| crystal | space group | method | atomic volume [Å³ per atom] |
|---|---|---|---|
| RhY₅ | C2/m | DFT-r2SCAN | 29 |